Calculated properties

1. Li4MnI6F [#216]: r2SCAN+U+rVV10 site-projected magnetic moment of Mn 4.36 Bohr magnetons, site-projected magnetic moment of I -0.06 Bohr magnetons
2. europium thorium fluoride (EuThF6) [#67]: r2SCAN site-projected magnetic moment of Eu 6.77 Bohr magnetons
3. manganese gallium chromium telluride (MnGaCr2Te6) [#146]: r2SCAN+rVV10 site-projected magnetic moment of Mn 4.02 Bohr magnetons, site-projected magnetic moment of Ga 0.08 Bohr magnetons
4. potassium sodium vanadium iodide (K3Na3VI8) [#166]: r2SCAN+U+rVV10 site-projected magnetic moment of V 2.74 Bohr magnetons
5. VFeNiSi [F-43m]: r2SCAN site-projected magnetic moment of V 0.66 Bohr magnetons
6. Y-Sc-Fe compound Y2ScFe9 [#166]: r2SCAN site-projected magnetic moment of Y -0.50 Bohr magnetons, site-projected magnetic moment of Sc -0.61 Bohr magnetons
7. zirconium cobalt boride (ZrCo5B2) [#71]: r2SCAN site-projected magnetic moment of Zr -0.12 Bohr magnetons, site-projected magnetic moment of B -0.08 Bohr magnetons
8. niobium manganese gallium carbide (NbMnGaC) [#164]: r2SCAN site-projected magnetic moment of Mn 2.48 Bohr magnetons, site-projected magnetic moment of Ga -0.06 Bohr magnetons
9. cesium platinum hydride (Cs4PtH6) [#229]: r2SCAN+rVV10 site-projected magnetic moment of Cs 0.03 Bohr magnetons, site-projected magnetic moment of Pt 0.03 Bohr magnetons
10. potassium silver plutonium sulfide (KAgPuS3) [#11]: r2SCAN+rVV10 site-projected magnetic moment of Ag 0.00 Bohr magnetons
11. CsCm2F8 [#12]: r2SCAN Cm local moment mCm 6.04 Bohr magnetons
12. rubidium magnesium plutonium sulfide (Rb2MgPu2S6) [#12]: r2SCAN+rVV10 site-projected magnetic moment of Pu 4.01 Bohr magnetons